Calculated properties

Formula & Case & Method & Remark & Result \\
\hline
gas-phase reaction LaPhCl2 → LaCl2 + Ph & - & ωB97M-V//PBE0-D3(BJ) & not checked against measurements & bond dissociation energy at 298 K (as an enthalpy) 341.0 kJ mol⁻¹; Δ$_{r}$G (298 K, 1 bar) 292 kJ mol⁻¹; Δ$_{r}$G (500 K, 1 bar) 256 kJ mol⁻¹; Δ$_{r}$G (700 K, 1 bar) 220 kJ mol⁻¹ \\
gas-phase reaction ZnCl2(NH3) → ZnCl2 + NH3 & - & r2SCAN-D4//PBE0-D3(BJ) & not checked against measurements & bond dissociation energy at 298 K (as an enthalpy) 86.9 kJ mol⁻¹ \\
gas-phase reaction BiCl2(NH2) → BiCl2 + NH2 & - & ωB97M-V//PBE0-D3(BJ) & not checked against measurements & bond dissociation energy at 298 K (as an enthalpy) 232.2 kJ mol⁻¹; Δ$_{r}$G (298 K, 1 bar) 188 kJ mol⁻¹; Δ$_{r}$G (500 K, 1 bar) 157 kJ mol⁻¹; Δ$_{r}$G (700 K, 1 bar) 127 kJ mol⁻¹ \\
gas-phase reaction Hf(MeCp)H3 → Hf(MeCp)H2 + H & - & PBE0-D3(BJ) & not checked against measurements & bond dissociation energy at 298 K (as an enthalpy) 319.4 kJ mol⁻¹; reaction entropy at a temperature of 298 K and a pressure of 1 bar 130 J/(mol K) \\
gas-phase reaction Sb(OH)3 → Sb(OH)2 + OH & - & ωB97M-V//PBE0-D3(BJ) & not checked against measurements & bond dissociation energy at 298 K (as an enthalpy) 376.5 kJ mol⁻¹; Δ$_{r}$G (298 K, 1 bar) 330 kJ mol⁻¹; Δ$_{r}$G (500 K, 1 bar) 299 kJ mol⁻¹; Δ$_{r}$G (700 K, 1 bar) 268 kJ mol⁻¹ \\
gas-phase reaction TaCl(NH2)4 → Ta(NH2)4 + Cl & - & ωB97M-V//PBE0-D3(BJ) & - & bond dissociation energy at 298 K (as an enthalpy) 426.5 kJ mol⁻¹; Δ$_{r}$G (298 K, 1 bar) 385 kJ mol⁻¹; Δ$_{r}$G (500 K, 1 bar) 357 kJ mol⁻¹; Δ$_{r}$G (700 K, 1 bar) 329 kJ mol⁻¹ \\
gas-phase reaction InCl3(NH3) → InCl3 + NH3 & - & ωB97M(2)//PBE0-D3(BJ) & this method missed its lab check & bond dissociation energy at 298 K (as an enthalpy) 122.1 kJ mol⁻¹ \\
the gas-phase reaction HfCl4(NHMe2) → HfCl4 + HNMe2 & - & ωB97M-V//PBE0-D3(BJ) in PySCF & not checked against measurements & bond dissociation energy at 298 K (as an enthalpy) 112.2 kJ mol⁻¹ \\
gas-phase reaction Ni(PMe3)4 → Ni(PMe3)3 + PMe3 & - & ωB97M(2)//PBE0-D3(BJ) & this method missed its lab check & bond dissociation energy at 298 K (as an enthalpy) 183.4 kJ mol⁻¹ \\
gas-phase reaction HfCl4(thf) → HfCl4 + THF & thf: tetrahydrofuran & CCSD(T)//PBE0-D3(BJ) & not checked against measurements & bond dissociation energy at 298 K (as an enthalpy) 94.8 kJ mol⁻¹ \\
the gas-phase reaction V(tBu)4 → V(tBu)3 + tBu & - & ωB97M(2)//PBE0-D3(BJ) & - & bond dissociation energy at 298 K (as an enthalpy) 161.6 kJ mol⁻¹ \\
the gas-phase reaction V(NtBu)Cl3 → V(NtBu)Cl2 + Cl & - & ωB97M-V//PBE0-D3(BJ) & - & bond dissociation energy at 298 K (as an enthalpy) 318.2 kJ mol⁻¹; Δ$_{r}$G (298 K, 1 bar) 271 kJ mol⁻¹; Δ$_{r}$G (500 K, 1 bar) 239 kJ mol⁻¹; Δ$_{r}$G (700 K, 1 bar) 207 kJ mol⁻¹ \\
gas-phase reaction MoF3 → MoF2 + F & - & PBE0-D3(BJ) & - & bond dissociation energy at 298 K (as an enthalpy) 517.1 kJ mol⁻¹; reaction entropy at a temperature of 298 K and a pressure of 1 bar 138 J/(mol K) \\
the gas-phase reaction RuBr2 → RuBr + Br & - & ωB97M-V//PBE0-D3(BJ) & not checked against measurements; unsure, as CCSD(T) disagrees; spin-orbit coupling is treated only roughly & bond dissociation energy at 298 K (as an enthalpy) 312.9 kJ mol⁻¹; Δ$_{r}$G (298 K, 1 bar) 275 kJ mol⁻¹; Δ$_{r}$G (500 K, 1 bar) 248 kJ mol⁻¹; Δ$_{r}$G (700 K, 1 bar) 221 kJ mol⁻¹ \\
gas-phase reaction B(OH)3 → B(OH)2 + OH & - & ωB97M(2)//PBE0-D3(BJ) & not checked against measurements & bond dissociation energy at 298 K (as an enthalpy) 615.5 kJ mol⁻¹ \\
the gas-phase reaction B(NMe2)2(OiPr) → B(NMe2)(OiPr) + NMe2 & - & PBE0-D3(BJ) & not checked against measurements & bond dissociation energy at 298 K (as an enthalpy) 432.3 kJ mol⁻¹; reaction entropy at a temperature of 298 K and a pressure of 1 bar 215 J/(mol K) \\
the gas-phase reaction SnCl3(acac) → SnCl3 + acac & acac: acetylacetonato & ωB97M-V//PBE0-D3(BJ) & not checked against measurements & bond dissociation energy at 298 K (as an enthalpy) 301.6 kJ mol⁻¹; Δ$_{r}$G (298 K, 1 bar) 242 kJ mol⁻¹; Δ$_{r}$G (500 K, 1 bar) 199 kJ mol⁻¹; Δ$_{r}$G (700 K, 1 bar) 158 kJ mol⁻¹ \\
the gas-phase reaction SeMe(SiH3) → SeMe + SiH3 & - & ωB97M-V//PBE0-D3(BJ) & - & bond dissociation energy at 298 K (as an enthalpy) 304.4 kJ mol⁻¹; Δ$_{r}$G (298 K, 1 bar) 261 kJ mol⁻¹; Δ$_{r}$G (500 K, 1 bar) 231 kJ mol⁻¹; Δ$_{r}$G (700 K, 1 bar) 201 kJ mol⁻¹ \\
gas-phase reaction FeCpH(CO)2 → FeH(CO)2 + Cp & - & PBE0-D3(BJ) & not checked against measurements; a ground state's spin is unsure & bond dissociation energy at 298 K (as an enthalpy) 388.9 kJ mol⁻¹; reaction entropy at a temperature of 298 K and a pressure of 1 bar 252 J/(mol K) \\
gas-phase reaction Te(NMe2) → Te + NMe2 & - & CCSD(T)//PBE0-D3(BJ) & not checked against measurements; spin-orbit coupling is treated only roughly & bond dissociation energy at 298 K (as an enthalpy) 185.4 kJ mol⁻¹ \\
gas-phase reaction HfF4(thf) → HfF4 + THF & thf: tetrahydrofuran & CCSD(T)//PBE0-D3(BJ) & not checked against measurements & bond dissociation energy at 298 K (as an enthalpy) 102.2 kJ mol⁻¹ \\
gas-phase reaction TeI → Te + I & - & PBE0-D3(BJ) & spin-orbit coupling is treated only roughly & bond dissociation energy at 298 K (as an enthalpy) 189.8 kJ mol⁻¹; reaction entropy at a temperature of 298 K and a pressure of 1 bar 92 J/(mol K) \\
gas-phase reaction ZrCp2(OiPr)2 → ZrCp2(OiPr) + OiPr & - & ωB97M-V//PBE0-D3(BJ) & not checked against measurements & bond dissociation energy at 298 K (as an enthalpy) 402.8 kJ mol⁻¹; Δ$_{r}$G (298 K, 1 bar) 340 kJ mol⁻¹; Δ$_{r}$G (500 K, 1 bar) 295 kJ mol⁻¹; Δ$_{r}$G (700 K, 1 bar) 251 kJ mol⁻¹ \\
the gas-phase reaction Ge(vinyl)Cl3 → GeCl3 + vinyl & - & CCSD(T)//PBE0-D3(BJ) & not checked against measurements & bond dissociation energy at 298 K (as an enthalpy) 362.9 kJ mol⁻¹ \\